Simulation summary

Ca5P3 (I4/mcm) was studied in r2SCAN+rVV10, where its conduction-band effective mass equals 0.78 m_0.

Within r2SCAN+rVV10, CuAg2TeSe4 (I-4) is found to have a bulk modulus B of 55.9 GPa and a universal anisotropy factor AU of 1.0.

V3TeBr4Cl3 (P1) was studied in r2SCAN+U+rVV10, where its m*e (∥ layers) equals 14 m_0, its electron DOS mass mde equals 9.4 m_0, its CB effective density of states at 300 K equals 7.2e+20 per cm³, its splitting between the lowest CB and the next like-spin CB equals 0.08 eV, its spin splitting between the conduction band edges equals 1.30 eV and its mh equals 6.2 m_0.

Within r2SCAN meta-GGA, BaNi on amorphous SiO2 (remark: a learned potential made the glass; the effective work function missed its lab check) is found to have a work of adhesion Wad for rigid separation of 1.372 J m-2.

Within r2SCAN meta-GGA, Ga3Mn2Ti3 (P-62m) is found to have a spin wave stiffness parameter Dsw of 1690 meV Å² and a micromagnetic exchange stiffness of 20 pJ/m.

CuPt2Ge (Cmcm) was studied in r2SCAN meta-GGA, where its Pt-site Vzz equals -19.4 ×10²¹ V/m² and its EFG asymmetry parameter η at the Pt site equals 0.35.

Within r2SCAN+rVV10, Ga5As3Se3 (Pmm2) is found to have a √⟨u_a²⟩ of Se at 298 K of 0.117 Å, a square root of the b-axis mean-square displacement of Se at 298 K of 0.097 Å and a root mean square atomic displacement (Se, ∥ c, 298 K) of 0.101 Å.

Ca2AgAu (P21/m) was studied in r2SCAN meta-GGA, where its Au-site Vzz equals 13.4 ×10²¹ V/m², its EFG asymmetry parameter η at the Au site equals 0.44, its Au quadrupolar coupling constant CQ (absolute value) equals 177 MHz and its maximum gold nuclear quadrupole resonance (NQR) frequency equals 91.2 MHz.

Within r2SCAN+rVV10, the NbIr3(111)/trigonal SiO2(10-10) interface (remark: this method failed a lab check: work of separation) is found to have a work of separation per unit area of 2.42 J m-2.

Electrons in YWC2 (Pnma) was studied in r2SCAN+SOC (remark: The undoped crystal's own electrons and holes change the coefficient by 10 μV/K or more up to 10²¹ per cm³ at 300 K, up to 10²¹ at 600 K and up to 10²¹ at 900 K, and the second set's often at heavier doping and lower temperature too. Those values, of which some even have their sign reversed, hang on the overlap, and on giving electrons and holes the same relaxation time. r2SCAN can close a real gap. HSE06 gives these bands no gap), where its thermoelectric power at 300 K and a carrier density of 1e+18 cm⁻³ equals -1 μV/K and its thermoelectric power at 300 K and a carrier density of 1e+19 cm⁻³ equals -1 μV/K.

Within HSE06 hybrid DFT, CaCoO5As (P212121) is found to have a max abs(m) in Co atomic spheres of 2.92 Bohr magnetons.

TiPdMnSe4 (Cm) was studied in r2SCAN meta-GGA, where its rms vibrational amplitude of manganese along a single axis at T = 298 K equals 0.109 Å, its rms vibrational amplitude of palladium along a single axis at T = 298 K equals 0.112 Å, its rms vibrational amplitude of titanium along a single axis at T = 298 K equals 0.100 Å and its rms vibrational amplitude of selenium along a single axis at T = 298 K equals 0.101 Å.

Within r2SCAN meta-GGA, the 193Ir Mössbauer spectrum of ScIr2Al2 (P4/mbm) is found to have a QS(Ir) of -4.20 mm/s, an Ir-site Vzz of -27.2 ×10²¹ V/m² and an EFG asymmetry parameter η at the Ir site of 0.04.

Within HSE06+SOC, Ca3C3Se (P-6m2) is found to have a Seebeck coefficient along a at zero doping and T = 900 K of 614 μV/K and an intrinsic Seebeck coefficient along the c axis at 900 K of -608 μV/K.

CrLiCs2I6 (P-3m1) was studied in r2SCAN+SOC, where its orbital contribution to the Cr magnetic moment with spins oriented along [−0.19 −0.39 1] equals 0.058 Bohr magnetons, its orbital contribution to the I magnetic moment with spins oriented along [−0.19 −0.39 1] equals 0.012 Bohr magnetons and its I orbital moment for magnetization along the a axis equals 0.011 Bohr magnetons.

Within r2SCAN meta-GGA, Au-197 Moessbauer spectrometry of Ga6AuRu5 (Immm) is found to have a QS(Au) of -1.11 mm/s, an Au-site Vzz of -9.47 ×10²¹ V/m² and an EFG asymmetry parameter η at the Au site of 0.81.